{"compound": "a-SiO2 (4.1 OH/nm²)", "system": "reaction O-H* + RuCp2 → O-Ru(C5H5)* + CpH (RuCp2 = bis(cyclopentadienyl)ruthenium) at a full inhibitor layer of (dimethylamino)trimethylsilane (bound by SiMe3(NMe2) + H* → SiC3H9* + C2H7N; 2.8 per nm²), surface cell area 1.45 nm²", "method": "r2SCAN+rVV10", "remark": "not checked against measurements; one patch of a glass that a learned potential made; the slab has a lower form", "transition-state energy (relative to the separated reactants) [eV]": 3.33, "activation barrier (from the adsorbed state) [eV]": 3.86, "shift of the transition-state energy by the inhibitor (inhibited less uninhibited surface, each at its best site) [eV]": 2.74, "reaction energy (from the separated reactants to the adsorbed products) [eV]": 2.46, "reaction energy (from the separated reactants to the separated products) [eV]": 2.20}
{"compound": "gas-phase dissociation SnH3Me → SnH3 + CH3", "method": "B2GP-PLYP-D3(BJ)//ωB97X-D3(BJ)", "remark": "not checked against measurements", "bond dissociation energy at 0 K [eV]": 2.88}
{"compound": "Cu at the Σ7 (321)[-111] symmetric tilt grain boundary in fcc Al", "system": "most stable site, one solute atom per 1.19 nm²", "method": "DFT-r2SCAN", "shortest Cu-Al distance from the solute [Å]": 2.51, "Voronoi volume of the Cu solute [Å³]": 14.7}
{"compound": "gaseous Ti(NH2)⁺", "system": "cation of: amidotitanium", "method": "ωB97M-V//ωB97X-D3(BJ)", "ground-state spin multiplicity": 3}
{"compound": "monoclinic HfO2", "system": "point defect Mo_Hf, charge -3, spin 1/2, about C1 symmetry, nucleus: O with 2 Hf at 1.99 to 2.08 Å and 1 Mo at 2.21 Å, 2.21 Å from the atom with the most spin", "method": "DFT-HSE06", "remark": "this charge is never the stable one", "principal ¹⁷O hyperfine value (smallest in size) [MHz]": 0.60, "principal ¹⁷O hyperfine value (middle in size) [MHz]": 3.17, "principal ¹⁷O hyperfine value (largest in size) [MHz]": 5.23, "core-polarization part of the isotropic ¹⁷O hyperfine coupling [MHz]": 0.22}
{"compound": "gaseous NH2OH", "system": "name: hydroxylamine", "method": "r2SCAN-D4//ωB97X-D3(BJ)", "adiabatic ionization energy [eV]": 8.88}
{"compound": "the gas-phase abstraction Mo(PhEt)2 + OH → Mo(cyclo[C(CHCH3)CHCHCHCHCH])(PhEt) + H2O", "system": "PhEt: ethylbenzene", "method": "ωB97M-V//ωB97X-D3(BJ)", "remark": "this method missed its lab check on activation energies", "activation enthalpy at 298 K (from separated reactants, doublet path) [kJ/mol]": -94.2}
{"compound": "polar orthorhombic (Pca21) Hf0.5Zr0.5O2 with Ge on 6.25% of the cation sites", "system": "(001) film at -1% biaxial strain, one quasi-random Hf15Zr15Ge2O64 cell", "method": "r2SCAN+rVV10", "density [g/cm³]": 8.208, "effective polar phonon frequency [cm-1]": 309}
{"compound": "alpha-As2Te3", "space_group": "C2/m", "system": "interstitial Mg", "method": "r2SCAN+rVV10", "Bader charge of the Mg atom (defect charge +2) [e]": 1.61}
{"compound": "gaseous GeF2I2", "system": "name: difluorodiiodogermane", "method": "ωB97X-D3(BJ)", "Ge-F distance (center to ligand) [Å]": 1.719, "Ge-I distance (center to ligand) [Å]": 2.441, "F-Ge-F angle [degrees]": 104, "F-Ge-I angle [degrees]": 109, "I-Ge-I angle [degrees]": 115}
{"compound": "La atom inserted into amorphous SiBCN containing 8% H", "system": "charge q = +1, average of all cells", "method": "DFT-r2SCAN", "remark": "the glass is a bond-switching model; the guest binds to a flaw of the glass in some cells", "Bader charge of La (at the start of migration) [e]": 2.01, "net spin moment (at the start of migration) [μB]": 0, "distance from La to its nearest atom (at the start of migration) [Å]": 2.41, "strain energy of the glass (at the start of migration) [eV]": 2.55}
{"compound": "InGaZnO4 with an amorphous structure", "system": "In atom (neighbours O at 2.14, 2.16, 2.19, 2.20 and 2.20 Å; H at 1.92 Å; nearest metal In at 3.12 Å; 1.92 Å from the defect) at an O vacancy holding one H (charge -1; as H on metal; the missing O was bonded to 3 In and 1 Ga; nearest metals In at 2.1 Å, In at 2.3 Å, Ga at 2.4 Å, In at 2.6 Å and Ga at 3.7 Å)", "method": "LAK ΔSCF on r2SCAN geometries", "remark": "not checked against measurements; a learned potential made the glass; metals trap two of the electrons, and in HSE06 such forms are almost never as stable as charge +1; without the cell's charged background, about 0.2 eV higher per unit of positive charge", "core-level In 3d binding-energy shift (relative to its element's mean in the defect-free film) [eV]": -0.27}
{"compound": "an extra Ir atom in amorphous HfSiO4", "system": "charge +2, Fermi level at mid-gap, mean over cells' lowest sites", "method": "DD-PBE0 on r2SCAN geometries", "remark": "not checked against measurements; a learned potential made the glass", "solution energy (against a free Ir atom) [eV]": -3.02}
{"compound": "a single Rh adatom on Rh(111) under 3% of biaxial compression", "method": "DFT-PBEsol", "distance to the nearest Rh atom (at the easiest hop's saddle) [Å]": 2.40, "height above the clean surface's outermost atom (at the easiest hop's saddle) [Å]": 1.96, "Bader charge (at the easiest hop's saddle) [e]": 0.03, "magnitude of its Hirshfeld spin moment (at the easiest hop's saddle) [μB]": 0.00}
{"compound": "bare Cu(111)", "system": "reaction MoOF4 → MoOF3* + F*, 0.88 nm² cell", "method": "r2SCAN+rVV10", "remark": "the saddle may be that of another motion", "Mo-F distance at the transition state (a bond that the reaction breaks) [Å]": 3.76, "lower bound on the transition state's imaginary frequency [cm-1]": 33, "zero-point correction to the transition-state energy (relative to the separated reactants) [eV]": -0.04}
{"compound": "Si3N4", "space_group": "P63/m", "system": "β-Si3N4-type structure, in tension along [10-11], other stresses relaxed", "method": "DFT-r2SCAN", "Young's modulus (at small strain) [GPa]": 332}
{"compound": "monoclinic (P21/c) ZrO2 with Sm on 18.8% of the cation sites and compensating vacancies on 4.69% of the O sites", "system": "stress-free, one quasi-random Zr26Sm6O61 cell", "method": "r2SCAN+rVV10", "mean Bader charge of Sm [e]": 2.19, "mean Bader charge of Zr [e]": 2.67, "mean Bader charge of O [e]": -1.35}
{"compound": "Cl-terminated Si(100)-(2×1) (one Cl per dimer atom)", "system": "C atom (bonded to 3 H and C) of intact adsorbed BuNH2, at a coverage of 0.85/nm²", "method": "HSE06 ΔSCF on r2SCAN+rVV10 geometries", "remark": "not checked against measurements", "core-level C 1s binding-energy shift (relative to C bonded to 3 H and C in gaseous BuNH2) [eV]": -0.11}
{"compound": "t-phase HfO2 (P42/nmc) with 12.5% Y (cation-site basis) and 3.12% compensating O vacancies (O-site basis)", "system": "unstressed, disorder represented by a single Hf28Y4O62 quasirandom cell", "method": "DFT-PBEsol", "remark": "the same calculation in r2SCAN+rVV10 missed its lab check; the tetragonal cell is distorted, and is tetragonal only on average; the cell is held, and may deform if free", "mean static permittivity (at fixed strain)": 30.1, "lowest principal static permittivity (at fixed strain)": 27.9, "middle principal static permittivity (at fixed strain)": 30.4, "highest principal static permittivity (at fixed strain)": 31.9}
{"compound": "Ru", "space_group": "P6_3/mmc", "system": "S_Ru at the (10-11) CTB", "method": "RPBE on r2SCAN geometries", "remark": "not checked against measurements; a lower structure may be missing", "segregation energy (on the tighter site in the fault plane, negative if bound) [eV]": -0.949}
{"compound": "bond scission of adsorbed AlH(CH3)2I that gives AlH(CH3)I* and CH3* on the Al-terminated (110) surface of Al3Ti", "method": "harmonic transition-state theory on optB88-vdW//rev-vdW-DF2", "remark": "the same calculation in rev-vdW-DF2 missed its lab check on barriers; a bond is so stretched that an adsorbate may be little more than its pieces; only an estimate, as no saddle converged", "log10 of the forward rate constant in s⁻¹ (200 °C)": 9.8, "log10 of the forward rate constant in s⁻¹ (300 °C)": 10.2, "log10 of the forward rate constant in s⁻¹ (400 °C)": 10.5}
{"compound": "Mo5 cluster adsorbed on graphene", "system": "lowest-lying isomer found, unreacted with the support", "method": "rev-vdW-DF2", "remark": "the same calculation in r2SCAN+rVV10 missed its lab check; the program warned about an electronic state", "binding energy per atom against isolated adatoms (positive if bound) [eV]": 3.33, "energy to detach one atom as an isolated adatom [eV]": 4.27, "energy per atom relative to the bulk metal [eV]": 3.04, "binding energy per atom against free atoms (positive if bound) [eV]": 3.72, "energy to split into adsorbed clusters of 3 and 2 atoms [eV]": 4.48}
{"compound": "clean (10-10)-oriented AlN surface", "system": "reaction NH3(g) → NH2* + H* (dissociative adsorption; NH2 goes to the Al atom and H to the N atom) at two top atoms that surface each other across a trough (bare Al and bare N), 1.23 nm² supercell", "method": "rev-vdW-DF2//r2SCAN+rVV10", "remark": "not checked against measurements", "adsorption energy before reaction (negative if bound) [eV]": -1.82, "reaction energy (from the separated reactants to the product) [eV]": -1.93}
{"compound": "the reaction SiH2Cl2* → SiH2Cl* + Cl* on Mo(321)", "method": "rev-vdW-DF2", "remark": "not checked against measurements", "reaction energy (each species adsorbed separately) [eV]": -3.46}
{"compound": "Pt3Ga intermetallic", "space_group": "P4/mbm", "system": "cell and coordinates from the r²SCAN meta-GGA", "method": "PBEsol + Boltzmann transport with a constant relaxation time", "remark": "the same calculation in r2SCAN missed its lab check on Hall coefficients for a constant mean free path; the mean Hall coefficient's sign depends on the scattering that is assumed", "ordinary weak-field Hall coefficient at 295 K (negative if electron-like) (field along a) [×10⁻¹⁰ m³/C]": 0.309, "ordinary weak-field Hall coefficient at 295 K (negative if electron-like) (field along c) [×10⁻¹⁰ m³/C]": 2.50, "ordinary weak-field Hall coefficient at 295 K (negative if electron-like) (averaged over directions) [×10⁻¹⁰ m³/C]": 1.04}
{"compound": "alpha-Al2O3", "space_group": "R-3c", "system": "point defect Cu_i, charge 0, spin 1/2, about C1 symmetry, nucleus: O with 4 Al at 1.84 to 2.10 Å and 1 Cu at 2.35 Å, 2.1 Å from the atom with the most spin", "method": "PBEsol on HSE06 geometries", "remark": "this charge is never the stable one; the sign means little, as η is near 1", "quadrupole coupling eQVzz/h of ¹⁷O [MHz]": 2.00}
{"compound": "Ir adatom on fcc Ir(331)", "system": "bulk-truncated surface", "method": "r2SCAN + transition-state theory with r2SCAN vibrations", "remark": "this method missed its lab check; may include the magnetism of the slab's underside; uses lower magnetic states in which it wasn't relaxed", "log10 of the defect's own diffusion coefficient in cm²/s at 300 °C (along [-110])": -13.1, "log10 of the surface mass-transport diffusivity δD in cm³/s at 100 °C (along [-110])": -36.6, "log10 of the surface mass-transport diffusivity δD in cm³/s at 300 °C (along [-110])": -27.4, "log10 of the surface mass-transport diffusivity δD in cm³/s at 400 °C (along [-110])": -24.9}
{"compound": "non-crystalline Ga-Zn oxide of metal composition Ga:Zn = 1:1", "system": "O atom (bonded to 1 Ga and 2 Zn; 2.70 Å from the defect) at an O vacancy (charge 0; the missing O was bonded to 1 Ga and 2 Zn; nearest metals Ga at 1.4 Å, Zn at 1.6 Å, Zn at 2.2 Å, Ga at 3.1 Å and Ga at 3.5 Å)", "method": "LAK on r2SCAN geometries", "remark": "such values missed their lab check; a learned potential made the glass", "quadrupole coupling C_Q of ¹⁷O [MHz]": 4.60}
{"compound": "Ge–Ge bond oxidation in GeH2(OH)-GeH3 (a germanium cluster model) by H2O2 in aqueous solution", "system": "extra explicit H2O: 3, etchant: 1 M, path: alternative to the lowest found, mechanism: one-step oxidation", "method": "LC-ωPBE-D3(BJ)/SMD//B3LYP-D4", "remark": "this method missed its lab check; ωB97M-V's barriers for Ge and SiGe are far above those from measured etch rates", "Gibbs energy barrier at 25 °C (largest rise from the reactants or any minimum reached first) [kJ/mol]": 201.6}
{"compound": "AlCl3 + CH3CH(CH3)OH → Al(CH3CH(CH3)O)Cl2 + HCl (protonolysis, gas phase)", "method": "collision-limit rate theory on r2SCAN-D4//ωB97X-D3(BJ)", "remark": "the same calculation in ωB97M-V missed its lab check on rates; no saddle was found, and the real rate may be far lower; the pair may be trapped as a complex", "log10 of an upper bound on the rate constant in cm³ molecule⁻¹ s⁻¹ (100 °C, high-pressure limit)": -12.5, "log10 of an upper bound on the rate constant in cm³ molecule⁻¹ s⁻¹ (200 °C, high-pressure limit)": -12.2, "log10 of an upper bound on the rate constant in cm³ molecule⁻¹ s⁻¹ (300 °C, high-pressure limit)": -12.0, "log10 of an upper bound on the rate constant in cm³ molecule⁻¹ s⁻¹ (400 °C, high-pressure limit)": -11.8}
{"compound": "isolated system of one neutral krypton atom and one neutral platinum atom", "system": "lowest state found, φ defined by V(r) = (Z_1Z_2e²/4πε_0r)φ(r)", "method": "scalar-relativistic r2SCAN", "remark": "not checked against measurements; lacks spin-orbit coupling, which matters here", "screening function (1.1 Å apart)": 0.00390, "screening function (1.2 Å apart)": 0.00269, "screening function (1.3 Å apart)": 0.00185, "screening function (1.4 Å apart)": 0.00126, "screening function (1.5 Å apart)": 0.000844, "screening function (1.6 Å apart)": 0.000552}
{"compound": "isolated system of one neutral gallium atom and one neutral indium atom", "system": "lowest-energy state found, classical scattering from the repulsive branch, as a function of c.m. collision energy", "method": "scalar-relativistic ωB97M-V", "remark": "not checked against measurements", "momentum-transfer cross section (at 100 eV) [Å²]": 4.48, "momentum-transfer cross section (at 300 eV) [Å²]": 2.89, "momentum-transfer cross section (at 1000 eV) [Å²]": 1.57, "momentum-transfer cross section (at 3000 eV) [Å²]": 0.830}